DFT results

When Pt on Si's site in 3C-SiC (F-43m) (charge +2, no free-carrier scattering) is calculated with r²SCAN + T-matrix and Boltzmann transport (remark: this method missed its lab check on dopants that give free carriers; the defect's scattering is probably a little low), the κL at room temperature with 1 × 10¹⁷ defects/cm³ is 500 W/m-K, the lattice thermal conductivity (LTC) with 1 × 10^18 defects/cm^3 at room temperature is 472 W/m-K, the κph (T = 300 K, n_def = 1 × 10¹⁹ cm⁻³) is 370 W/m-K and the lattice thermal conductivity (LTC) with 1 × 10^20 defects/cm^3 at room temperature is 169 W/m-K.
We ran r²SCAN + T-matrix and Boltzmann transport on hafnium-site tantalum in monoclinic hafnium oxide (P21/c, monoclinic) (charge state +1, free-carrier scattering neglected, defect concentration 1×10²⁰ cm⁻³, lattice parameters a < b < c) (remark: this method missed its lab check on dopants that give free carriers; the defect's scattering is probably a little low; the change in the bonds probably reaches beyond the atoms calculated; the host's anharmonic force constants fit less well than usual) and found that its κL along a at room temperature is 13.0 W/m-K, its b-axis lattice thermal conductivity κ_lat at room temperature is 14.4 W/m-K and its lattice contribution to the thermal conductivity normal to both the a and b axes at room temperature is 11.0 W/m-K.
We ran r²SCAN + T-matrix and Boltzmann transport on aluminum-site tungsten in sapphire (alumina) (q = +3, defect density 1×10²⁰ cm⁻³, without phonon-carrier scattering, orientational average) (remark: this method missed its lab check on dopants that give free carriers) and found that its phonon thermal conductivity at room temperature with the defect's mass mismatch but unchanged force constants is 27.9 W/m-K.
When nitrogen-site bromine in wurtzite aluminum nitride (q = +2, defect density 1×10²⁰ cm⁻³, without phonon-carrier scattering, orientational average) is calculated with r²SCAN + T-matrix and Boltzmann transport (remark: this method missed its lab check on dopants that give free carriers; the defect's scattering is probably a little low), the lattice thermal conductivity at room temperature with defect scattering from force-constant changes only is 194 W/m-K.
We ran r²SCAN + T-matrix and Boltzmann transport on oxygen-site carbon in bixbyite indium oxide (Ia-3, cubic) (net charge +4, off-centre C in the optimised geometry, akin to an interstitial with an adjacent vacancy, scattering by mobile carriers omitted) (remark: this method missed its lab check on dopants that give free carriers; the defect's scattering is probably a little low; the change in the bonds probably reaches beyond the atoms calculated; rough, as it's largely extrapolated to long waves; rough, as an atom is too loosely held to be harmonic) and found that its kL (300 K, defect conc. 1e21 cm⁻³) is 4.01 W/m-K.
When gallium-site antimony in beta-gallium oxide (octahedrally coordinated Ga site, q = +2, defect density 1e20 cm⁻³, without phonon-carrier scattering, orientation-averaged) is calculated with PBEsol (partly with r²SCAN force constants) + T-matrix and Boltzmann transport (remark: the same calculation in r2SCAN missed its lab check on dopants that give free carriers; the defect's scattering is probably a little low), the lattice thermal conductivity at room temperature with defect scattering from force-constant changes only is 15.8 W/m-K.
We ran r²SCAN + T-matrix and Boltzmann transport on silicon in an interstitial position in zincblende boron phosphide (F-43m, cubic) (defects of charge +2, ignoring scattering from mobile carriers) (remark: this method missed its lab check on dopants that give free carriers) and found that its κL at room temperature with 1 × 10¹⁷ defects/cm³ is 471 W/m-K, its lattice thermal conductivity (LTC) with 1 × 10^18 defects/cm^3 at room temperature is 455 W/m-K, its κph (T = 300 K, n_def = 1 × 10¹⁹ cm⁻³) is 366 W/m-K, its lattice thermal conductivity (LTC) with 1 × 10^20 defects/cm^3 at room temperature is 195 W/m-K and its kL (300 K, defect conc. 1e21 cm⁻³) is 77.8 W/m-K.
We ran HSE06 (partly with r²SCAN force constants) + T-matrix and Boltzmann transport on Mo on Ge's site in diamond-cubic Ge (Fd-3m) (neutral, 2 unpaired electrons) (remark: the same calculation in r2SCAN missed its lab check; leaves out scattering by the defect's spin or reorientation; from a small supercell, whose images affect the defect strongly) and found that its κL at room temperature with 1 × 10¹⁷ defects/cm³ is 66.4 W/m-K, its lattice thermal conductivity (LTC) with 1 × 10^18 defects/cm^3 at room temperature is 65.7 W/m-K, its κph (T = 300 K, n_def = 1 × 10¹⁹ cm⁻³) is 60.4 W/m-K, its lattice thermal conductivity (LTC) with 1 × 10^20 defects/cm^3 at room temperature is 43.1 W/m-K and its kL (300 K, defect conc. 1e21 cm⁻³) is 19.8 W/m-K.
We ran HSE06 (partly with r²SCAN force constants) + T-matrix and Boltzmann transport on indium-site arsenic in indium gallium zinc oxide (R3m, rhombohedral) (ordered structure, charge state +2, phonon-carrier scattering neglected, defect concentration 1×10²⁰ cm⁻³, directionally averaged) (remark: the same calculation in r2SCAN missed its lab check on dopants that give free carriers; the defect's scattering is probably a little low; the real, disordered material conducts heat much less well) and found that its phonon thermal conductivity kph at room temperature for a Casimir length of 20 nm is 5.14 W/m-K, its phonon thermal conductivity kph at room temperature for a Casimir length of 100 nm is 8.90 W/m-K and its phonon thermal conductivity kph at room temperature for a Casimir length of 1000 nm is 15.1 W/m-K.
When nitrogen-site hydrogen in boron nitride (F-43m, cubic) (q = -2, H relaxed into a vacancy–H_i-like complex, phonon–electron scattering omitted, n_def = 1 × 10^20 cm^-3) is calculated with HSE06 (partly with r²SCAN force constants) + T-matrix and Boltzmann transport (remark: the same calculation in r2SCAN missed its lab check on dopants that give free carriers; the defect's scattering is probably a little low; from a small supercell, whose images affect the defect strongly), the lattice thermal conductivity at room temperature with defect scattering from force-constant changes only is 345 W/m-K.
When oxygen-site hydrogen in rutile tin dioxide (q = +1, defect density 1×10²⁰ cm⁻³, without phonon-carrier scattering, orientational average) is calculated with PBEsol (partly with r²SCAN force constants) + T-matrix and Boltzmann transport (remark: the same calculation in r2SCAN missed its lab check on dopants that give free carriers; rough, as a distortion around the defect is nearly unstable), the phonon thermal conductivity at room temperature with the defect's mass mismatch but unchanged force constants is 38.0 W/m-K.
We ran r²SCAN + T-matrix and Boltzmann transport on lithium in an interstitial position in wurtzite gallium nitride (P63mc, hexagonal) (q = +1, defect density 1×10²⁰ cm⁻³, without phonon-carrier scattering, orientational average) (remark: this method missed its lab check on dopants that give free carriers; the defect's scattering is probably a little low) and found that its phonon thermal conductivity kph at room temperature for a Casimir length of 20 nm is 17.2 W/m-K, its phonon thermal conductivity kph at room temperature for a Casimir length of 100 nm is 40.7 W/m-K and its phonon thermal conductivity kph at room temperature for a Casimir length of 1000 nm is 88.5 W/m-K.